Computed values

Crystal & System & Theory & Remark & Log10 of the uptake rate on Cu(111) over that on SiOCH (150 °C) & Log10 of the uptake rate on Cu(111) over that on SiOCH (250 °C) & Log10 of the uptake rate on Cu(111) over that on SiOCH (350 °C) \\
\hline
bare Cu(111) versus methylated amorphous SiO₂ (SiOCH model) with 2.8 Si-CH₃ per nm² and 1.4 OH per nm² & initial uptake of RuO4 after the inhibitor aniline (100 Pa; a layer with a one-molecule gap in each cell wherever it stays), precursor at 10 Pa & transition-state theory on r2SCAN+rVV10 (no better than guessing on published processes) & this method missed its lab check on sticking probabilities; first steps on ideal surfaces, not a film's selectivity; one patch of a glass that a learned potential made; the slab may have a lower form; this approach missed its lab check on selectivity; uptake on Cu(111) is rough; uptake on SiOCH is rough & 5.9 & 4.9 & 10.2 \\